ZrTi2InC (#123)
functional: r²SCAN
Ti quadrupolar coupling constant CQ (absolute value): 69.7 MHz
highest zero-field quadrupole resonance frequency of the Ti nuclei: 14.8 MHz
main component Vzz of the EFG tensor at In: 4.28 ×10²¹ V/m²
ηQ(In): 0.00
In quadrupolar coupling constant CQ (absolute value): 79.9 MHz
highest zero-field quadrupole resonance frequency of the In nuclei: 13.3 MHz